Q: What does optB88-vdW on rev-vdW-DF2 geometries give for an ordered monolayer of the thiol C18H38S (R-SH → RS* + ½ H2, R = octadecyl) on bare Cu(111) (4.55 molecules per nm², 1 per cell) (remark: this kind of calculation missed its lab check; without the metal adatoms that real thiolates bind; such changes were mostly too negative; noisy by about 0.05 eV)?
A: The ΔΦ is -1.02 eV.